Calculated properties

At the Boltzmann equation in r2SCAN level, L12 DyAl3 (temperature: 300) shows a mean relative spectral width of the phonon modes at 300 K from Boltzmann transport theory at the r²SCAN level of 0.86 % and a ratio of coherence conductivity κ_c to total lattice thermal conductivity κ_L at 300 K (BTE with the r2SCAN functional) of 0.47 %.
At the Boltzmann equation in r2SCAN+rVV10 level, tetragonal BaLa5Te8 (I-4, no. 82) (temperature: 300) shows a mean relative spectral width of the phonon modes at 300 K from Boltzmann transport theory at the r²SCAN level of 1.80 % and a ratio of coherence conductivity κ_c to total lattice thermal conductivity κ_L at 300 K (BTE with the r2SCAN functional) of 17.00 %.